B₅P₃Sb₂ (#160) ((0001)-plane biaxial strain: +3%) was studied in mBJ, where its computed band gap equals 0.86 eV.
Hf₃TaCN₃ (#71) was studied in SCAN+rVV10, where its computed band gap equals 0.00 eV.
Ti₂TaLi (#123) (at the lattice parameters of Ti₂TaZn) was studied in HSE06, where its computed band gap equals 0.00 eV.
Within HSE06, VMo (Cmmm) is found to have a computed band gap of 0.00 eV.
Within HSE06, CoNiW₂As₄ (#164) (at the lattice parameters of CoNiW₂P₄) is found to have a computed band gap of 0.00 eV.
Within WC+SOC, Ti₃Zn₂Ga (#123) ((001)-plane biaxial strain: -0.75%) is found to have a computed band gap of 0.00 eV.
GaAl2B2N5 (Imm2) was studied in HSE06, where its computed band gap equals 3.98 eV.
Pt3Se2 (R32) was studied in r2SCAN, where its computed band gap equals 0.00 eV.